La2Pd3PtGe4 (P-4m2) | r2SCAN | states at the Fermi level 0.56 per eV per atom
Pt6Cu5Ge (Cmmm) | r2SCAN | plasma frequency 5.92 eV | rms Fermi velocity 7.02 ×10⁵ m/s | resistivity times mean free path 10.3 ×10⁻¹⁶ Ω m² | lowest plasma frequency 5.36 eV | highest plasma frequency 6.61 eV | resistivity times mean free path along best axis 8.72 ×10⁻¹⁶ Ω m²
Mn2InC (P6_3/mmc) | r2SCAN | volume 13 Å³/atom
Sc5ZrAg4 (P4/mmm) | r2SCAN | volume 21 Å³/atom